Computed values

Ta3Si2 in P4/mbm, No. 127 by PET-OMAD-S (machine-learned potential) → atomic volume 15 Å3/atom
BaCu2In in R-3m, No. 166, neutral O at an interstitial site (O_i), 32-atom supercell by HISS → average DOS within approximately ±0.4 eV of the Fermi level 0.390 states/eV per atom
Bi2TeSe2 in Cm, No. 8 by r²SCAN+rVV10 (remark: doubtful: it includes the strain energy of another functional's geometry) → formation energy -0.4 eV atom⁻¹ [experiment: Bi2TeSe2 (R-3m): formation enthalpy -128 kJ/mol]
Au2SnBi, (001) film, film thickness ca. 8 Å, Miller–Bravais indices {10-10} in the hexagonal parent, In substitution at the outermost Bi positions by r²SCAN → average DOS within approximately ±0.2 eV of the Fermi level 0.435 states/eV per atom
TiTaNbRh in F-43m, No. 216 by r²SCAN → lattice parameter a 6.370 Å
ScPd4As2 in P42/mnm, No. 136 by PET-OMAD-S (machine-learned potential) → frequency of the lowest Γ-point optical mode (negative values denote imaginary frequencies) 46.83 cm^-1
Mg3Y3Ir2Au, (10-10) film, approximately 13 Å thick, indexed in the ordered unit cell, with La on the outermost Y sites by r²SCAN → E_vac − EF 2.4 eV
Hf4NbCN4 in Cm, No. 8, neutral O at an interstitial site (O_i), 30-atom supercell by r²SCAN → average DOS within approximately ±0.4 eV of the Fermi level 0.250 states/eV per atom
Ag3Al in P-6m2, (11-20) surface, 7.2 Å film by PET-OMat-S (machine-learned potential) → surface energy γ 0.9 J m⁻²
Al3Sb2As in Cmcm, No. 63 by LDA → atomic volume 21 Å3/atom
AuAgIn4 in P4/mmm, No. 123 by PBEsol → atomic volume 23 Å3/atom
YSc4AlN6 in P3m1, No. 156 by PBEsol → bulk modulus B0 208 GPa
BaZnTiSe4 in P4/nbm, No. 125 by HSE06 → calculated band gap 2.7 eV
MgZr3Pt2PdAl2 in Cm, No. 8, neutral Al-site vacancy (V_Al), 27-atom supercell by HSE06 → average DOS within approximately ±0.4 eV of the Fermi level 0.473 states/eV per atom
Mo2SSeTe2, neutral Se-site vacancy (V_Se) in a sheet, 36 atoms per supercell, pure elements as reference by r²SCAN → E_form 3.0 eV
Ti2TaNbN4 in I4/mmm, S substituting for N (next to 1 Nb, 1 Ta and 4 Ti), 1 in 20 by HSE06 → average DOS within approximately ±0.4 eV of the Fermi level 0.317 states/eV per atom
YPd5Sn in P4/mmm, No. 123, neutral Y antisite on the Sn site (Y_Sn), 28 atoms per supercell, pure elements as reference by r²SCAN → E_form 0.5 eV
FeCoSn2 in P4/mmm by OFR2 → net magnetization 0.4 μB per atom
(010)-oriented AgZnGaSe3 surface in Cm, No. 8, thickness t = 4.0 Å by N12-SX → calculated smallest direct gap 2.851 eV
(11-20)-oriented LiMnIrO6 surface in P312, No. 149, thickness t = 10.0 Å by r²SCAN+rVV10 → electron affinity (EA) 6.7 eV
TaH2, (111) film, roughly 10 Å in thickness, outermost H sites occupied by N by r²SCAN → average DOS within approximately ±0.2 eV of the Fermi level 0.400 states/eV per atom
(100)-oriented perovskite GdVO3 surface, thickness t = 11.2 Å by r²SCAN (remark: not the ground state) → net magnetization 1.8 μB per atom
CsBi2Br7 in P-1, No. 2, neutral interstitial Br (Br_i), 40 atoms per supercell, pure elements as reference by PBEsol → E_form 0.7 eV
(010)-oriented Pu surface in Fddd, No. 70, thickness t = 9.7 Å by HSE06 → average DOS within approximately ±0.2 eV of the Fermi level 1.182 states/eV per atom
Ca4La2As3O2 in I4/mmm, No. 139 by PBEsol → frequency of the lowest Γ-point optical mode (negative values denote imaginary frequencies) 58.17 cm^-1
NiB4O7 in Cmcm by TASK → maximum spin magnetic moment on a single atom 1.737 μB
ordered Sn0.4Si0.2Ge0.4 in C2/m, No. 12 by WC → average DOS within approximately ±0.2 eV of the Fermi level 0.499 states/eV per atom
(11-20)-oriented RuCoNi2 surface in R-3m, No. 166, thickness t = 7.6 Å by PBEsol → avg. NN distance rNN 2.380 Å, film thickness measured between the outermost atomic centers 6.228 Å, shortest interatomic distance 2.306 Å
GeSiN2O in Cc, No. 9, Ga dopant on a Si site (Ga_Si), 25% Ga substitution by BLYP → calculated largest energy gap near the Fermi level 3.340 eV, calculated electronic gap between occupied and empty levels 0.000 eV
Cs5HBr4 in I4/mmm, No. 139 by PBEsol (remark: without LO-TO splitting) → highest phonon wavenumber at q = 0 (without LO–TO splitting) 486 cm^-1
Ni2B in Fm-3m by PET-OMat-S (machine-learned potential) (remark: without LO-TO splitting) → highest phonon wavenumber at q = 0 (without LO–TO splitting) 484 cm^-1
CrAu12Ag3 in P4/mmm, No. 123, neutral Ag-site vacancy (V_Ag) (site 2 of 2), 32-atom supercell by BEEF-vdW → average DOS within approximately ±0.4 eV of the Fermi level 0.351 states/eV per atom, spin polarisation near the Fermi level 7.94 %, total magnetization of the cell 8.771 μB, maximum spin magnetic moment on a single atom 3.773 μB